Simulation summary

interstitially incorporated C close to where the SiO<sub>2</sub> film meets the 4H-SiC(11-20) substrate (0.8 Å into the amorphous SiO2 from interface 1, bonded to 1 C + 1 O at charge +2, bonded to 1 C + 1 O + 1 Si at charge 0) was studied in HSE06 hybrid DFT (remark: one site in one model), where its net spin magnetic moment in charge state +2 equals 0.00 μB, its distance from the C atom to its nearest bonded neighbor, O, in the +2 charge state equals 1.131 Å and its IAO partial charge on C (charge state +2) equals 0.56 e.
the gas-phase dissociative ionization e⁻ + Ir(allyl)2 → Ir(allyl)⁺ + allyl + 2 e⁻ was studied in PBE0-D3(BJ)//ωB97X-D3(BJ) (remark: not checked against measurements), where its thermodynamic energy threshold E<sub>thr</sub> at 0 K equals 10.57 eV.
A surface W atom (bonded to 10 W, and to 2 C of the adsorbate; 0.1 Å above the adsorbate-free surface's top heavy atom; one of 2 alike) beside intact adsorbed PhSH on bare W(110) (coverage 0.88 per nm²) was studied in r²SCAN ΔSCF on r²SCAN+rVV10 geometries (remark: its lab check passed, but had no case like this; at best metastable, as a reacted form is lower), where its W 4f7/2 binding energy (referenced to the Fermi level, calibrated to one measured line) equals 31.21 eV, its W 4f7/2 core-level shift with respect to the substrate line equals -0.18 eV, its initial-state contribution to the W 4f7/2 core-level shift relative to the substrate peak equals -0.06 eV and its W 4f7/2 core-level shift from the substrate line (final-state part only) equals -0.12 eV.
Within DFT (PBEsol), Ag at a Σ = 11 (332)[1-10] symmetric tilt GB in body-centred cubic Mo (one solute atom per 0.93 nm²) (remark: only its sign in r2SCAN was checked against measurements) is found to have a solute-induced change in the work of separation per solute atom in the Rice-Wang model, lowest-energy site on either fracture surface (negative = embrittling) of -1.29 eV.
the gas-phase protolysis MoCp(CO)2(NO) + N2H4 → Mo(NH2NH)(CO)2(NO) + CpH was studied in transition-state theory with Eckart tunneling on ωB97M-V//ωB97X-D3(BJ) (remark: this method missed its lab check on rates), where its log10 of the high-pressure-limit rate constant (cm³ molecule⁻¹ s⁻¹) at 100 °C equals -33.5, its log10 of the high-pressure-limit rate constant (cm³ molecule⁻¹ s⁻¹) at 200 °C equals -29.6, its log10 of the high-pressure-limit rate constant (cm³ molecule⁻¹ s⁻¹) at 300 °C equals -27.1 and its log10 of the high-pressure-limit rate constant (cm³ molecule⁻¹ s⁻¹) at 400 °C equals -25.3.
Within r²SCAN-D4//PBE0-D3(BJ), the gas-phase reaction GeH3(OiPr) → GeH3(OH) + propene (remark: not checked against measurements) is found to have a single-step barrier height in enthalpy at 298 K of 232.2 kJ mol⁻¹.
Within RPBE//rev-vdW-DF2, decomposition of adsorbed NH<sub>2</sub>NH to adsorbed NH<sub>2</sub> and adsorbed NH on the Rh(211) surface is found to have a reaction barrier measured from the adsorbed reactant of 0.59 eV.
Within LAK + Boltzmann transport, hcp Ru(10-10) after random deposition of 7.6 N atoms per nm² and a subsequent anneal (mean of 2 samples, cut with its top layer 0.78 Å above the next, 92 Å² surface cell) (remark: the same calculation in r2SCAN missed its lab check) is found to have a complement of the specularity parameter, 1 - p (0 for specular scattering) of 0.740, a (ρ<sub>film</sub> − ρ<sub>0</sub>)·t/2 for a thick film with two identical surfaces, averaged over current directions of 5.00 μΩ cm nm, a surface-scattering contribution to the resistivity–thickness product per surface, thick-film limit, current along [1-210] of 6.58 μΩ cm nm and a surface-scattering contribution to the resistivity–thickness product per surface, thick-film limit, current along [0001] of 3.42 μΩ cm nm.
Within ωB97M-V//ωB97X-D3(BJ), the electron-impact fragmentation of ZrCl<sub>3</sub>(NH<sub>2</sub>) gas into the cation ZrCl<sub>2</sub>(NH<sub>2</sub>)⁺ and the atomic anion Cl⁻ (remark: not checked against measurements) is found to have a thermodynamic energy threshold E<sub>thr</sub> at 0 K of 8.51 eV.
S_Al at the Σ7 (321)[-111] STGB in CsCl-type RuAl (3.0 solute atoms per nm²) was studied in r²SCAN + Landauer transport (remark: this method missed its lab check on pure metals' clean boundaries; may not be converged), where its RA_doped − RA_clean equals -0.050 fΩ m², its RA product equals 1.07 fΩ m², its mean electron reflection probability equals 59.4 % and its G/A (Landauer) equals 0.5562 ×10¹⁵ S/m².
Within harmonic transition-state theory on RPBE//rev-vdW-DF2, the reaction Al(dmap)I2* → Al(dmap)I* + I* on Al/Ni-terminated NiAl(110) (dmap: 1-dimethylamino-2-propoxide) (remark: a bond is so stretched that an adsorbate may be little more than its pieces; the barrier may be far too high, as the path may not begin at the reactant's lowest pose; the path may not begin at the reactant's pose; no saddle was found on the path; the reactant is unbound in this method, so this means little) is found to have a base-10 logarithm of the forward reaction rate constant in s⁻¹ at 200 °C of 11.9, a base-10 logarithm of the forward reaction rate constant in s⁻¹ at 300 °C of 12.2 and a base-10 logarithm of the forward reaction rate constant in s⁻¹ at 400 °C of 12.4.
N2O adsorbed on dried amorphous SiO2, with strained, exposed Si and 1.4 free OH per nm² (coverage 0.69 per nm², intact) was studied in r²SCAN+rVV10 (remark: this method missed its lab check; one small patch, and a learned potential made the glass; the surface is metastable, as it has a lower form), where its E<sub>ad</sub> (negative values indicate attraction to the surface) equals -0.35 eV.